Simulation summary

Within r²SCAN+rVV10, C9H13EuN4O9 in P-1 is found to have a europium 5d occupation number per atom of 1.1, a centre of gravity of the occupied Eu 5d states with respect to the Fermi energy of -4.31 eV, a europium 4f occupation number per atom of 6.1, a centre of gravity of the occupied Eu 4f states with respect to the Fermi energy of -1.32 eV, a carbon 2p occupation number per atom of 2.5 and a centre of gravity of the occupied C 2p states with respect to the Fermi energy of -5.14 eV.
Within r²SCAN, Pt₉CuIn₂ in P4/mmm is found to have a platinum 5d occupation number per atom of 9.0, a centre of gravity of the occupied Pt 5d states with respect to the Fermi energy of -3.24 eV, a copper 3d occupation number per atom of 9.7, a centre of gravity of the occupied Cu 3d states with respect to the Fermi energy of -2.21 eV, an indium 5s occupation number per atom of 1.1 and a centre of gravity of the occupied In 5s states with respect to the Fermi energy of -6.72 eV.
Within r²SCAN, Ba₄Th₃PuN₈ in R-3m is found to have a barium 5p occupation number per atom of 5.9, a centre of gravity of the occupied Ba 5p states with respect to the Fermi energy of -13.11 eV, a thorium 6d occupation number per atom of 1.8, a centre of gravity of the occupied Th 6d states with respect to the Fermi energy of -2.25 eV, a thorium 5f occupation number per atom of 0.6 and a centre of gravity of the occupied Th 5f states with respect to the Fermi energy of -1.51 eV.
Within r²SCAN+rVV10, K₆WP₄ in P6₃mc is found to have a potassium 3p occupation number per atom of 6.0, a barycentre of the filled part of the K 3p band referenced to the valence band edge Ev of -14.32 eV, a tungsten 5d occupation number per atom of 4.8, a phosphorus 3p occupation number per atom of 4.3 and a barycentre of the filled part of the P 3p band referenced to the valence band edge Ev of -1.36 eV.
Within r²SCAN, CrFeAs₄ in P2/m is found to have an arsenic 4p occupation number per atom of 3.4 and a centre of gravity of the occupied As 4p states with respect to the Fermi energy of -3.30 eV.
Y3Mg2Au3 in P63/mcm was studied in r²SCAN, where its yttrium 4d occupation number per atom equals 2.2, its centre of gravity of the occupied Y 4d states with respect to the Fermi energy equals -2.14 eV, its gold 5d occupation number per atom equals 9.6 and its centre of gravity of the occupied Au 5d states with respect to the Fermi energy equals -5.17 eV.
PrRu₄Sb₁₂ in Im-3 was studied in r²SCAN, where its antimony 5p occupation number per atom equals 3.2 and its centre of gravity of the occupied Sb 5p states with respect to the Fermi energy equals -2.81 eV.
Within r²SCAN+rVV10, RbKHgZnAs₂ in P3m1 is found to have a zinc 3d occupation number per atom of 10, a centre of gravity of the occupied Zn 3d states with respect to the Fermi energy of -7.61 eV, an arsenic 4s occupation number per atom of 1.8, a centre of gravity of the occupied As 4s states with respect to the Fermi energy of -10.83 eV, an arsenic 4p occupation number per atom of 4.6 and a centre of gravity of the occupied As 4p states with respect to the Fermi energy of -2.43 eV.
CuRuO₄ in I4₁/a was studied in r²SCAN+U+rVV10, where its copper 3d occupation number per atom equals 9.5, its centre of gravity of the occupied Cu 3d states with respect to the Fermi energy equals -2.41 eV, its ruthenium 4d occupation number per atom equals 5.4, its centre of gravity of the occupied Ru 4d states with respect to the Fermi energy equals -6.35 eV, its oxygen 2p occupation number per atom equals 4.7 and its centre of gravity of the occupied O 2p states with respect to the Fermi energy equals -4.80 eV.
Ba₂ZnGa₂ in Immm was studied in r²SCAN, where its gallium 4p occupation number per atom equals 3.1 and its centre of gravity of the occupied Ga 4p states with respect to the Fermi energy equals -1.74 eV.
Pt2Zn3In2 in P63/mmc was studied in r²SCAN, where its platinum 5d occupation number per atom equals 9.2, its centre of gravity of the occupied Pt 5d states with respect to the Fermi energy equals -3.60 eV, its zinc 3d occupation number per atom equals 10, its centre of gravity of the occupied Zn 3d states with respect to the Fermi energy equals -7.53 eV, its indium 5s occupation number per atom equals 1.3 and its centre of gravity of the occupied In 5s states with respect to the Fermi energy equals -5.83 eV.
Ag2Au4In in I4/mmm was studied in r²SCAN, where its silver 4d occupation number per atom equals 9.9, its centre of gravity of the occupied Ag 4d states with respect to the Fermi energy equals -4.65 eV, its gold 5d occupation number per atom equals 9.8, its centre of gravity of the occupied Au 5d states with respect to the Fermi energy equals -4.28 eV, its indium 5s occupation number per atom equals 1.6 and its centre of gravity of the occupied In 5s states with respect to the Fermi energy equals -4.89 eV.
NaFeSe₂ in C2/c was studied in r²SCAN, where its iron 3d occupation number per atom equals 6.3, its barycentre of the filled part of the Fe 3d band referenced to the valence band edge Ev equals -3.62 eV, its selenium 4p occupation number per atom equals 4.9 and its barycentre of the filled part of the Se 4p band referenced to the valence band edge Ev equals -2.29 eV.
K2Cd(SeCN)4·2H2O in C2/c was studied in r²SCAN+rVV10, where its selenium 4p occupation number per atom equals 4.3 and its barycentre of the filled part of the Se 4p band referenced to the valence band edge Ev equals -1.96 eV.
Within r²SCAN, Y2Ni4InSi3 in P-4m2 is found to have an yttrium 4d occupation number per atom of 2.2, a centre of gravity of the occupied Y 4d states with respect to the Fermi energy of -2.74 eV, a nickel 3d occupation number per atom of 8.9, a centre of gravity of the occupied Ni 3d states with respect to the Fermi energy of -2.17 eV, an indium 5s occupation number per atom of 1.1 and a centre of gravity of the occupied In 5s states with respect to the Fermi energy of -6.55 eV.
Within r²SCAN, Ca₃Rh₄Al₁₂ in P6₃/mmc is found to have a rhodium 4d occupation number per atom of 8.5, a centre of gravity of the occupied Rh 4d states with respect to the Fermi energy of -3.11 eV, an aluminum 3p occupation number per atom of 2.3 and a centre of gravity of the occupied Al 3p states with respect to the Fermi energy of -3.55 eV.
Bi6MnSe10 in R-3m was studied in r²SCAN+rVV10, where its bismuth 6s occupation number per atom equals 2.0, its barycentre of the filled part of the Bi 6s band referenced to the valence band edge Ev equals -10.53 eV, its bismuth 6p occupation number per atom equals 2.3, its manganese 3d occupation number per atom equals 5.3, its barycentre of the filled part of the Mn 3d band referenced to the valence band edge Ev equals -3.14 eV and its selenium 4p occupation number per atom equals 4.6.
Within r²SCAN+rVV10, RbInSiTe4 in P21/m is found to have a tellurium 5s occupation number per atom of 1.8, a barycentre of the filled part of the Te 5s band referenced to the valence band edge Ev of -10.86 eV, a tellurium 5p occupation number per atom of 4.4 and a barycentre of the filled part of the Te 5p band referenced to the valence band edge Ev of -2.32 eV.
ZrPTe in Immm was studied in r²SCAN, where its tellurium 5p occupation number per atom equals 4.3 and its centre of gravity of the occupied Te 5p states with respect to the Fermi energy equals -2.66 eV.
Within r²SCAN, LiPd₂Sn in Fm-3m is found to have a palladium 4d occupation number per atom of 9.4, a centre of gravity of the occupied Pd 4d states with respect to the Fermi energy of -3.23 eV, a tin 5s occupation number per atom of 1.4, a centre of gravity of the occupied Sn 5s states with respect to the Fermi energy of -8.22 eV, a tin 5p occupation number per atom of 2.9 and a centre of gravity of the occupied Sn 5p states with respect to the Fermi energy of -3.56 eV.
Within r²SCAN+rVV10, C₉H₁₂F₉OP in R3c is found to have a carbon 2p occupation number per atom of 2.6, a barycentre of the filled part of the C 2p band referenced to the valence band edge Ev of -4.85 eV, a hydrogen 1s occupation number per atom of 0.7, a barycentre of the filled part of the H 1s band referenced to the valence band edge Ev of -4.73 eV, a phosphorus 3p occupation number per atom of 1.9 and a barycentre of the filled part of the P 3p band referenced to the valence band edge Ev of -4.41 eV.
Within r²SCAN, Na₄Ga₃Ge₃O₁₂Cl sodalite is found to have a gallium 4s occupation number per atom of 0.5, a barycentre of the filled part of the Ga 4s band referenced to the valence band edge Ev of -5.21 eV, a gallium 4p occupation number per atom of 0.8, a barycentre of the filled part of the Ga 4p band referenced to the valence band edge Ev of -2.75 eV, a germanium 4s occupation number per atom of 0.5 and a barycentre of the filled part of the Ge 4s band referenced to the valence band edge Ev of -6.35 eV.
In₂Ti₃S₈ in C2/m was studied in r²SCAN, where its indium 5s occupation number per atom equals 1.0, its centre of gravity of the occupied In 5s states with respect to the Fermi energy equals -7.44 eV, its indium 5p occupation number per atom equals 1.5, its titanium 3d occupation number per atom equals 2.6, its centre of gravity of the occupied Ti 3d states with respect to the Fermi energy equals -3.14 eV and its sulfur 3p occupation number per atom equals 4.7.
NaClF₂ in P6₃/mmc was studied in r²SCAN, where its chlorine 3p occupation number per atom equals 4.6, its barycentre of the filled part of the Cl 3p band referenced to the valence band edge Ev equals -1.80 eV, its fluorine 2p occupation number per atom equals 5.5 and its barycentre of the filled part of the F 2p band referenced to the valence band edge Ev equals -3.56 eV.